HSE06 predicts that Mg2Ag2AsP (P4mm) (1/1 SL) has a formation enthalpy of -0.35 eV atom⁻¹.
MS-B86bl predicts that PtNi4 (I4/m) has a formation enthalpy of -0.07 eV atom⁻¹.
vdW-DF2 gives Ba2SrMgSe4 (P2/m) (remark: doubtful: it includes the strain energy of another functional's geometry) a formation enthalpy of -2.02 eV atom⁻¹.
rMS-RPBEl predicts that Sr4Hg3Ga (Pmm2) (remark: doubtful: it includes the strain energy of another functional's geometry) has a formation enthalpy of -0.49 eV atom⁻¹.
HSE06 gives Zr2InGa (Cmmm) (remark: doubtful: it includes the strain energy of another functional's geometry) a formation enthalpy of -0.46 eV atom⁻¹.
r2SCAN predicts that CoPt2 (I4/mmm) has a formation enthalpy of -0.17 eV atom⁻¹.
HSE06 gives Co8FeAg (P2/c) (2 + 2 superlattice) (remark: doubtful: it includes the strain energy of another functional's geometry) a formation enthalpy of 0.03 eV atom⁻¹.
PBEsol gives La2ZnCdSi2 (Imm2) (1/1 SL) a formation enthalpy of -0.58 eV atom⁻¹.
PBEsol gives LiBSe2 (I-42d) a formation enthalpy of -0.57 eV atom⁻¹.
r2SCAN+D3(BJ) gives Zr2Sn2S5Se2Te (P3m1) (4/4 SL) a formation enthalpy of -1.07 eV atom⁻¹.
r2SCAN+SOC predicts that CaIrPtSiGe (P2_1/m) (2/2 SL) (remark: doubtful: it includes the strain energy of another functional's geometry) has a formation enthalpy of -0.90 eV atom⁻¹.
PBEsol predicts that Cu3Ag3In2 (R-3m) (1/1 SL) has a formation enthalpy of 0.04 eV atom⁻¹.